Calculated properties

PET-OMat-S (machine-learned potential) gives HfMnCoGe (F-43m) a frequency of the lowest Γ-point optical mode (negative values denote imaginary frequencies) of 182.6 cm-1. DFT (PBEsol) gives PbCu₂O₃ (Cmmm) a DOS near E_F (about ±0.2 eV) of 0.330 states/eV per atom, a Voigt–Reuss–Hill shear modulus of 38.23 GPa, a VRH Young's modulus of 102.5 GPa, a Poisson's ratio (Hill) of 0.341, a speed of sound (longitudinal, polycrystalline) of 4.493 km/s and an isotropic aggregate V_S of 2.207 km/s. HSE06 hybrid DFT predicts that FrRbAg₂Te₂ (P-3m1) has a calculated direct gap E_g,dir of 1.202 eV. PET-OMat-S (machine-learned potential) predicts that Sr₂MnZnO₂Te₂ (Cm) has a bulk modulus of 46 GPa. HSE06 hybrid DFT gives MgAs₂P₂ (P2₁/c) a density of 3.632 g/cm³, a ⟨d_NN⟩ of 2.356 Å, a lattice constant a of 5.297 Å, a b lattice parameter of 5.281 Å, a lattice constant c of 7.797 Å and a β (conventional cell) of 98.22 °. mBEEF predicts that BaHfRuAs₂ (I-4m2) has a cell volume per atom of 22.9 Å³ per atom. DFT (PBEsol) predicts that ordered Mg₀.₇₅Hg₀.₂₅S (P-43m) has an average electronic part of the relative permittivity of 5.133, a mean κ_lat (T = 300 K) of 5.249 W/(m·K), a mean phonon thermal conductivity κ_ph at 300 K, excluding phonon-isotope scattering of 5.345 W/(m·K), a n_avg (long-wavelength limit, mean over directions) of 2.266 and a refractive index difference n_e − n_o of 0.000. r2SCAN meta-GGA gives ordered Ba₀.₅Sr₀.₅Sc₂S₂Se₂ (C222) a calculated bandgap of 2.53 eV. DFT (PBEsol) predicts that Sc3AlN4 (R-3m) (+2% biaxial strain in the (0001) plane) has a strain component in the direction normal to (0001) of -0.830 %. HSE06 hybrid DFT gives InGa5B2As8 (R3m) a cell volume per atom of 21.2 Å³ per atom. DFT (PBEsol) predicts that SrPbP (P4/nmm) (remark: without LO-TO splitting) has a maximum zone-center phonon frequency (no LO-TO splitting) of 318 cm-1. r2SCAN+D3(BJ) predicts that NaTaOCl4 (C2) (remark: doubtful) has a m_h* (harmonic average over directions) of 2.779 m0.